Simulation summary

With rev-vdW-DF2, we obtain for the splitting of CHCHCCHCHCC* into CHCHCCHCH* and C2* on the NiAl(100) surface with aluminum as the outermost layer a C-C distance in the transition state (breaking bond) of 2.10 Å, a magnitude of the transition state's imaginary frequency (rigid slab) of 381 cm-1, a net Bader charge on the adsorbate in the transition state of -4.67 e and a zero-point correction to the forward barrier of -0.06 eV.

Calculations on the reaction CoCp(CO)2* → CoCp(CO)* + CO* on Co/Si-terminated CoSi(100) precovered with 5.1 I per nm² (surface cell area 1.56 nm²) with RPBE//rev-vdW-DF2 (remark: the reactant is unbound in this method, so this means little) yield an activation barrier from the adsorbed reactant of 0.57 eV.